DFT results

Q: What does DFT-r2SCAN give for Mg2Pd3Sn [P-3m1]?
A: The closest Mg–Pd contact distance is 2.73 Å and the closest Pd–Sn contact distance is 2.76 Å.

Q: What does r²SCAN+rVV10 give for triclinic C18H20N2O4S2 [P-1]?
A: The closest C–H contact distance is 1.08 Å, the closest C–N contact distance is 1.27 Å, the shortest C–C distance is 1.38 Å and the closest O–S contact distance is 1.45 Å.

Q: What does DFT-r2SCAN give for monoclinic NaGd2OsO6 [P21/c]?
A: The closest Os–O contact distance is 1.96 Å, the closest Na–O contact distance is 2.25 Å and the closest Gd–O contact distance is 2.26 Å.

Q: What does DFT-r2SCAN give for cubic Nb2WMo [F-43m]?
A: The closest Nb–Mo contact distance is 2.79 Å, the shortest Nb–Nb distance is 2.79 Å and the closest Nb–W contact distance is 2.79 Å.

Q: What does DFT-r2SCAN give for trigonal La3Pt4In2Ge2 [P-3m1]?
A: The closest Pt–Ge contact distance is 2.59 Å, the closest Pt–In contact distance is 2.75 Å and the closest La–Pt contact distance is 3.02 Å.

Task: estimate the DFT-r2SCAN result for dhcp cobalt.
Answer: shortest Co–Co distance 2.47 Å

Task: estimate the r²SCAN+rVV10 result for monoclinic Rb3NaTh2S6 [C2/m].
Answer: closest Th–S contact distance 2.80 Å, closest Na–S contact distance 2.97 Å and closest Rb–S contact distance 3.24 Å

Q: What does DFT-r2SCAN give for Y3Co4Al12 [P63/mmc]?
A: The closest Co–Al contact distance is 2.31 Å and the closest Y–Al contact distance is 2.90 Å.